First-principles data

Sn2(OH)Cl2F3 (P1) / r²SCAN+rVV10 / cell volume per atom: 17.1 A^3/atom